Al1 Ca1 N8 Zr6 (P3m1, No. 156) | DFT (PBEsol) | formation energy: -1.77 eV atom⁻¹
Ba4 O12 Sb2 Sc1 Sn1 (R-3m, No. 166) | DFT (PBEsol) | formation energy: -2.47 eV atom⁻¹
O11 Sc2 Si4 (P21/c, No. 14) | DFT (r2SCAN) | formation energy: -3.25 eV atom⁻¹
KMoO2F (P3121) | DFT-LDA | formation energy: -2.46 eV atom⁻¹
As4 Bi4 O11 S1 (Pc, No. 7) | r2SCAN+D4 | formation energy: -1.28 eV atom⁻¹
Li1 P2 S6 Sc1 (P-31c, No. 163) | HSE06+D3 | formation energy: -1.02 eV atom⁻¹
As2 Ge1 Te4 (R-3m, No. 166) | r2SCAN+rVV10 | formation energy: 0.00 eV atom⁻¹
Mg1 N4 Ti3 (R-3m, No. 166) | DFT (r2SCAN) | formation energy: -1.76 eV atom⁻¹